DFT results

Co2NiAl (P4/mmm, no. 123), at 12 GPa by BEEF-vdW → DOS within ~0.2 eV of EF 1.145 states/eV per atom, mean Fermi velocity ⟨vF⟩ 1.904 10⁵ m/s, degree of spin polarisation around EF -76.22 %, largest local spin magnetic moment μ_spin 1.344 μB
Ru3Pt (Pm-3m, no. 221), on the lattice of Fe3Pt by DFT (r2SCAN) → DOS within ~0.2 eV of EF 0.883 states/eV per atom, mean Fermi velocity ⟨vF⟩ 6.840 10⁵ m/s
Hf4PtPd (P4/mmm, no. 123) by TM → DOS within ~0.2 eV of EF 0.540 states/eV per atom
HfCuGe (P-6m2, no. 187) by DFT (PBEsol) (remark: doubtful: it relaxed to a cell whose proportions differ from the given one's by over 8%) → DOS within ~0.2 eV of EF 0.423 states/eV per atom, ħω_p (directional average) 3.935 eV, free-carrier plasma energy in the ab plane 3.635 eV, ωp ∥ c 4.476 eV, orientationally averaged ρλ figure of merit 15.27 10⁻¹⁶ Ω m², basal-plane ρλ 18.17 10⁻¹⁶ Ω m²
BaIn2 (P6/mmm) by hybrid DFT (HSE06) → DOS within ~0.2 eV of EF 0.483 states/eV per atom, mean Fermi velocity ⟨vF⟩ 5.027 10⁵ m/s, VRH shear modulus G 21.31 GPa, aggregate Young's modulus Y (VRH) 52.08 GPa, elastic stiffness constant C11 76.59 GPa, elastic stiffness constant C12 23.37 GPa
SrNi2Si2 (I4/mmm, no. 139) by rSCAN → DOS within ~0.2 eV of EF 0.558 states/eV per atom
HfRhPdSn (F-43m, no. 216) by DFT (LDA) → DOS within ~0.2 eV of EF 0.577 states/eV per atom, mean Fermi velocity ⟨vF⟩ 3.963 10⁵ m/s
VNbP2 (P-3m1, no. 164) by r2SCAN-L → DOS within ~0.2 eV of EF 0.599 states/eV per atom, mean Fermi velocity ⟨vF⟩ 2.524 10⁵ m/s
VCrPt4 (Pmmm, no. 47), -1.5% uniaxial strain along [010] by hybrid DFT (HSE06) → DOS within ~0.2 eV of EF 0.542 states/eV per atom, degree of spin polarisation around EF 21.06 %
Ca2Co3Au (R-3m, no. 166), -1% biaxial strain in the (10-10) plane by hybrid DFT (HSE06) → DOS within ~0.2 eV of EF 0.202 states/eV per atom, degree of spin polarisation around EF 16.98 %, largest local spin magnetic moment μ_spin 1.886 μB, total energy per atom referenced to zero strain 1.473 meV per atom, direction-averaged in-plane stress σip (positive for tension) -1.344 GPa
W2MoC2Si (Amm2, no. 38) by hybrid DFT (HSE06) → DOS within ~0.2 eV of EF 0.260 states/eV per atom
ZrTa2N (P4/nmm, no. 129) by vdW-DF2 → DOS within ~0.2 eV of EF 0.694 states/eV per atom
PtZnSi (P4/nmm) by optB86b-vdW → DOS within ~0.2 eV of EF 0.359 states/eV per atom
FeCo2Sn4 (I4/mmm, no. 139) by PBEsol+SOC → DOS within ~0.2 eV of EF 0.685 states/eV per atom, largest local spin magnetic moment μ_spin 1.525 μB, magnitude of the largest atomic orbital magnetic moment 0.081 μB
Ag3AuAl4 (P4/mmm, no. 123) by DFT (r2SCAN) → DOS within ~0.2 eV of EF 0.242 states/eV per atom
LaRh2Zn3 (P6/mmm, no. 191), +1% uniaxial strain along [1-100] by vdW-DF3-opt1 → DOS within ~0.2 eV of EF 0.490 states/eV per atom
MgMoPt6 (P4/mmm, no. 123) by TPSS → DOS within ~0.2 eV of EF 0.678 states/eV per atom
GeSi8C (R3m), at 16 GPa by rVV10 → DOS within ~0.2 eV of EF 0.085 states/eV per atom
TiFe2Co2Au (Imm2, no. 44) by PBEsol+SOC (remark: doubtful) → DOS within ~0.2 eV of EF 0.796 states/eV per atom, largest local spin magnetic moment μ_spin 2.297 μB, magnitude of the largest atomic orbital magnetic moment 0.051 μB
CaN2 (I4/mmm, no. 139), on the lattice of SrN2 by DFT (r2SCAN) → DOS within ~0.2 eV of EF 0.508 states/eV per atom, mean Fermi velocity ⟨vF⟩ 4.843 10⁵ m/s, ħω_p (directional average) 4.750 eV, free-carrier plasma energy in the ab plane 3.929 eV, ωp ∥ c 6.066 eV, orientationally averaged ρλ figure of merit 11.81 10⁻¹⁶ Ω m²
TaNbCN (Pmm2), on the lattice of TaWCN by HSE12 → DOS within ~0.2 eV of EF 0.365 states/eV per atom, mean Fermi velocity ⟨vF⟩ 5.128 10⁵ m/s
Ti3WAl2 (P-3m1, no. 164) by DFT (LDA) → DOS within ~0.2 eV of EF 0.421 states/eV per atom
Pd3PtGeSi3 (P4mm) by DFT (PBEsol) → DOS within ~0.2 eV of EF 0.352 states/eV per atom
LaPd5P (P4/mmm, no. 123) by DFT (PBEsol) → DOS within ~0.2 eV of EF 0.441 states/eV per atom, VRH shear modulus G 36.15 GPa, aggregate Young's modulus Y (VRH) 100.4 GPa, elastic stiffness constant C11 203.3 GPa, elastic stiffness constant C12 149.5 GPa, elastic stiffness constant C13 105.7 GPa